Compound, Space group, Case, Functional, Remark, Result, observed
ordered W0.5Mo0.5Ru2Rh, "Amm2, no. 38", -, DFT (PBEsol), -, atomic volume 13.8 Å^3/atom, -
H1 La1 S1, "P6_3/mmc, no. 194", -, PET-OMat-S (machine-learned potential), -, elastic modulus C44 51.37 GPa; VRH Poisson's ratio 0.235; longitudinal sound velocity v_l (polycrystalline) 5.254 km/s; aggregate shear-wave velocity V_S 3.093 km/s; θ_D from the mean sound velocity 389.2 K, -
Al7 As1 In1 N5 P2, "Pm, no. 6", "+2% uniaxial deformation along [010], cell otherwise fixed", hybrid DFT (HSE06), -, calculated smallest direct gap 0.564 eV, -
Nb3 Ru1, "Immm, no. 71", -, HISS, -, calculated band gap E_g 0.00 eV, -
Zn5S2Se2Te, R3m, -, DFT (PBEsol), -, formation energy from the elements -0.64 eV atom⁻¹, -
As2 In6 P3 Sb1, "Cm, no. 8", -, r2SCAN+D3(BJ)-ATM, -, formation energy from the elements -0.31 eV atom⁻¹, -
sodium hexafluorotantalate, "P4_2/mcm, no. 132", -, DFT (r2SCAN), -, calculated smallest direct gap 6.853 eV, -
As2 B3 In1 Sb2, "R3m, no. 160", -, PET-OMAD-S (machine-learned potential), without LO-TO splitting, ω_max(Γ) 626 cm⁻¹, -
Cu1 Ge3 Ni1 O8, "Cm, no. 8", -, DFT (r2SCAN), -, atomic volume 10.2 Å^3/atom, -
germanium disulfide, "Pnnm, no. 58", -, hybrid DFT (HSE06), -, D_calc 3.392 g/cm3; nearest-neighbor distance averaged over all atoms 2.279 Å; cell length a 5.081 Å; b 6.569 Å; cell parameter along the c axis 4.011 Å; mean distance d_avg of the 6 nearest atoms from the Ge site 2.744 Å, "GeS2 (orthorhombic, Fdd2): density = 3.01 g/cm³ (298 K)"
ordered Mg0.75Hg0.25Te, "P-43m, no. 215", -, PBEsol+D3, -, atomic volume 33.3 Å^3/atom, -
ordered SrLuCuSe0.5S2.5, "Cm, no. 8", -, PET-OMAD-S (machine-learned potential), -, VRH shear modulus G 33.94 GPa; Hill-averaged Young's modulus 85.20 GPa; highest phonon frequency at q = 0 for the cell used in the calculation 297.9 cm⁻¹; enthalpy of mixing ΔH_mix from the Cmcm end members SrLuCuSe3 and SrLuCuS3 -3.094 meV per atom; VRH Poisson's ratio 0.255; longitudinal sound velocity v_l (polycrystalline) 4.168 km/s, -